Calculated properties

Within r²SCAN, CaTaAs2 (R-3m, no. 166) is found to have an average DOS within approximately ±0.4 eV of the Fermi level of 0.434 states/eV per atom.
Within r2SCAN+rVV10, N substituting for O (3-fold site) in MgRh2BiO6 (R3, no. 146) (1 in 24) is found to have an average DOS within approximately ±0.4 eV of the Fermi level of 0.249 states/eV per atom.
Zn substituting for Zr in Zr2Si (I4/mcm) (1 in 16) was studied in optB86b-vdW, where its average DOS within approximately ±0.4 eV of the Fermi level equals 0.667 states/eV per atom.
Within GGA-PBEsol, a neutral Ca-on-Te antisite defect (next to 3 Ca, 1 Sc and 2 Y) in Ca4Y3ScTe8 (R-3m, no. 166) (32-atom cell) is found to have an average DOS within approximately ±0.4 eV of the Fermi level of 0.500 states/eV per atom.
A neutral B interstitial in Sr3Ta4O12 (Im-3) (38-atom cell) was studied in TASK, where its average DOS within approximately ±0.4 eV of the Fermi level equals 0.152 states/eV per atom.
Ru2Ni3Al5 (Cmmm, no. 65) was studied in LDA, where its average DOS within approximately ±0.4 eV of the Fermi level equals 0.443 states/eV per atom.
Within r2SCAN+rVV10, Sc4CoRu3C8 (I-42m, no. 121) is found to have an average DOS within approximately ±0.4 eV of the Fermi level of 0.417 states/eV per atom and a mixing energy relative to ScRuC2 and ScCoC2 in the P4/nmm structure of -1.109 meV per atom.
Within mBEEF, Ge substituting for Ta (site 2 of 2) in 6R-tantalum diselenide (1 in 8) is found to have an average DOS within approximately ±0.4 eV of the Fermi level of 0.460 states/eV per atom.
Within r²SCAN, the neutral Al vacancy (next to 2 Ag, 8 Al and 2 Cu) in TiAgCuAl9 (P4mm, no. 99) (24-atom cell) is found to have an average DOS within approximately ±0.4 eV of the Fermi level of 0.394 states/eV per atom.
P substituting for B in Co21Ga2B6 (Fm-3m) (1 in 6) was studied in HSE (remark: doubtful: the cells may be in different spin or electronic states, so their differences needn't come from the stated change), where its average DOS within approximately ±0.4 eV of the Fermi level equals 0.294 states/eV per atom, its DOS spin polarization near EF equals -27.82 %, its net spin magnetization integrated over the cell equals 32.04 μ_B and its maximum site-projected spin moment equals 2.262 μ_B.
Sn substituting for Al in PtNi3Al4 (I4/mmm, no. 139) (1 in 16) was studied in vdW-DF2, where its average DOS within approximately ±0.4 eV of the Fermi level equals 0.409 states/eV per atom.
Within r2SCAN+SOC, Si substituting for Pt in Pt (Fm-3m) (1 in 27) is found to have an average DOS within approximately ±0.4 eV of the Fermi level of 1.186 states/eV per atom.
Ga substituting for Al (8-fold site) in Sc3Co2Al4 (P-6, no. 174) (1 in 12) was studied in r2SCAN+rVV10, where its average DOS within approximately ±0.4 eV of the Fermi level equals 0.479 states/eV per atom, its DOS spin polarization near EF equals -6.31 %, its net spin magnetization integrated over the cell equals 1.587 μ_B and its maximum site-projected spin moment equals 0.752 μ_B.
Within HSE06+D3(BJ), Hf substituting for Ta (site 1 of 2) in monoclinic tantalum ditelluride (C2/m, no. 12) (1 in 9) is found to have an average DOS within approximately ±0.4 eV of the Fermi level of 0.307 states/eV per atom.
Within HSE03, the neutral Nb vacancy in Heusler NbCo2Al (32-atom cell) is found to have an average DOS within approximately ±0.4 eV of the Fermi level of 0.455 states/eV per atom, a net spin magnetization integrated over the cell of 17.97 μ_B and a maximum site-projected spin moment of 1.536 μ_B.
Hf2GaN (R3m, no. 160) was studied in vdW-DF3-opt2, where its average DOS within approximately ±0.4 eV of the Fermi level equals 0.345 states/eV per atom.
Within GGA-PBEsol, a neutral Sr vacancy (14-fold site) in Ba4Sr5Ir (I4/mmm) (30-atom cell) is found to have an average DOS within approximately ±0.4 eV of the Fermi level of 1.204 states/eV per atom.
Rb substituting for K in KNa2CrO4 (I-42m) (1 in 4) was studied in r²SCAN, where its average DOS within approximately ±0.4 eV of the Fermi level equals 0.218 states/eV per atom, its DOS spin polarization near EF equals 99.90 %, its net spin magnetization integrated over the cell equals 4 μ_B and its maximum site-projected spin moment equals 0.827 μ_B.
Pb substituting for Al (next to 4 Pt) in Pt2CuAl3 (P-4m2, no. 115) (1 in 12) was studied in vdW-DF2, where its average DOS within approximately ±0.4 eV of the Fermi level equals 0.391 states/eV per atom.
Within rSCAN, Mo3As (Pm-3n, no. 223) is found to have an average DOS within approximately ±0.4 eV of the Fermi level of 0.634 states/eV per atom.
Within r²SCAN, Li substituting for Cu in Rh4CuAl3 (Pmmm, no. 47) (1 in 4) is found to have an average DOS within approximately ±0.4 eV of the Fermi level of 0.363 states/eV per atom.
Within BEEF-vdW, Cl substituting for Se (site 5 of 7) in Hf2Ta2Se7Te (Pm) (1 in 14) is found to have an average DOS within approximately ±0.4 eV of the Fermi level of 0.445 states/eV per atom.
Within SOGGA, Ag3Cu (P4/nmm) is found to have an average DOS within approximately ±0.4 eV of the Fermi level of 0.292 states/eV per atom.
Within GGA-PBEsol, Nb2CN (Cmc21, no. 36) is found to have an average DOS within approximately ±0.4 eV of the Fermi level of 0.516 states/eV per atom.
Within GGA-PBEsol, Mn substituting for Ti in TiNi7 (Fm-3m, no. 225) (1 in 4) is found to have an average DOS within approximately ±0.4 eV of the Fermi level of 1.314 states/eV per atom, a DOS spin polarization near EF of -28.63 %, a net spin magnetization integrated over the cell of 12.34 μ_B and a maximum site-projected spin moment of 3.241 μ_B.
Within r²SCAN, Co substituting for Pd in CaPdPtGe2 (I-4m2, no. 119) (1 in 5) is found to have an average DOS within approximately ±0.4 eV of the Fermi level of 0.470 states/eV per atom, a DOS spin polarization near EF of -0.41 %, a net spin magnetization integrated over the cell of 1.598 μ_B and a maximum site-projected spin moment of 1.471 μ_B.
A neutral Ga-on-Pt antisite (next to 3 Ca, 2 Ga and 4 Sn) in Ca2Pt2GaSn3 (Cm) (32-atom cell) was studied in GGA-PBEsol, where its average DOS within approximately ±0.4 eV of the Fermi level equals 0.326 states/eV per atom.
Within MS-PBEl, N substituting for S in ordered Hf2Se0.5S0.5 (P-6m2, no. 187) (1 in 4) is found to have an average DOS within approximately ±0.4 eV of the Fermi level of 0.362 states/eV per atom.
A neutral In vacancy (site 2 of 2) in In5Ga3Te8 (I4/mmm) (32-atom cell) was studied in vdW-DF2, where its average DOS within approximately ±0.4 eV of the Fermi level equals 0.410 states/eV per atom.
Within r²SCAN, the neutral Ta vacancy (site 4 of 5) in Ta11Ru (C2/m, no. 12) (24-atom cell) is found to have an average DOS within approximately ±0.4 eV of the Fermi level of 1.045 states/eV per atom.
Within AM05, CaCrMnP2 (I-4m2, no. 119) is found to have an average DOS within approximately ±0.4 eV of the Fermi level of 0.720 states/eV per atom, a DOS spin polarization near EF of -2.30 % and a maximum site-projected spin moment of 1.501 μ_B.
Re substituting for Fe in Fe3Ge (Pm-3m, no. 221) (8.33% Re) was studied in HISS, where its average DOS within approximately ±0.4 eV of the Fermi level equals 0.249 states/eV per atom, its DOS spin polarization near EF equals -5.79 %, its net spin magnetization integrated over the cell equals 31.7 μ_B and its maximum site-projected spin moment equals 3.125 μ_B.